A Zn atom (bonded to 4 O; 3.80 Å from the defect) at an O vacancy holding one H (charge +1; as H on metal; the missing O was bonded to 2 Ga and 1 Zn; nearest metals Ga at 1.9 Å, Ga at 2.0 Å, Zn at 2.6 Å, Zn at 3.0 Å and Zn at 3.4 Å) in amorphous ternary oxide containing gallium and zinc in a mole ratio of 1 to 5 was studied in r2SCAN meta-GGA (remark: not checked against measurements; a learned potential made the glass; without the cell's charged background, about 0.2 eV higher per unit of positive charge; with the core hole its sign may differ), where its ΔEB(Zn 1s, initial state) with respect to the pristine-film Zn average equals 0.27 eV and its initial-state Zn 1s core-level binding energy shift relative to the same atom in the defect-free structure equals 0.09 eV.